ωB97M-V//ωB97X-D3(BJ) predicts that gaseous Ga(OH)(Me-amd)2 (name: bis(N,N'-dimethylacetamidinato)(hydroxo)gallium) (remark: the ion is at best metastable) has a Ga 4p share of the extra electron's orbital in the rearranged anion of 37 %, a Ga 4s share of the extra electron's orbital in the rearranged anion of 28 %, a N 2p share of the extra electron's orbital in the rearranged anion of 12 %, a O 2p share of the extra electron's orbital in the rearranged anion of 9 %, a share of the extra electron's orbital in the rearranged anion that lies outside the free atoms' occupied shells of 5 % and a root-mean-square radius of the extra electron's orbital in the rearranged anion of 2.0 Å.